Computed values

## OsAs2(101) covered by Mo2N(001)
r²SCAN+rVV10 with HSE06 band edges results
remark: this method failed a lab check: a barrier's change between two metals on one substrate
Schottky barrier to the conduction band: 0.74 eV
Schottky barrier to the valence band: 0.52 eV

## TaAs2(100)/GeSe(100) interface
r²SCAN+rVV10 results
shortest nearest-neighbour distance across the interface: 2.55 Å
dipole-induced potential shift at the interface: 0.93 eV

## MgS(100)/NaLuS2(10-14) interface
r²SCAN+rVV10 results
ideal work of separation: 0.34 J/m^2
shortest nearest-neighbour distance across the interface: 2.80 Å
dipole-induced potential shift at the interface: -0.01 eV

## Cr3C2(001)/Pd7Se2(001) interface
r²SCAN+rVV10 results
ideal work of separation: 3.68 J/m^2
shortest nearest-neighbour distance across the interface: 2.17 Å
work function difference (Cr3C2 minus Pd7Se2): -0.17 eV

## Ti3AlC(100)/Ag2GeS3(110) interface
r²SCAN+rVV10 results
shortest nearest-neighbour distance across the interface: 2.03 Å
dipole-induced potential shift at the interface: -0.55 eV

## CuZn(110) on CdF2(111) (fluorite structure)
r²SCAN+rVV10 with HSE06 band edges results
Schottky barrier to the conduction band: 0.40 eV

## GaSb(100) grown on ZnTe(100), fit 2
r²SCAN+rVV10 results
VBO (GaSb relative to ZnTe): 0.44 eV
expt.: the interface of GaSb with ZnTe: valence band offset 0.34 eV (in size, crystalline ZnTe on GaSb(110), photoemission)

## GaSb/In0.125Al0.875As0.375Sb0.625 on GaSb(001)
HSE06+SOC results
CBO (In0.125Al0.875As0.375Sb0.625 relative to GaSb): 0.278 eV
VBO (GaSb relative to In0.125Al0.875As0.375Sb0.625): 0.528 eV
calculated band gap Eg of GaSb: 0.589 eV
calculated band gap Eg of In0.125Al0.875As0.375Sb0.625: 1.395 eV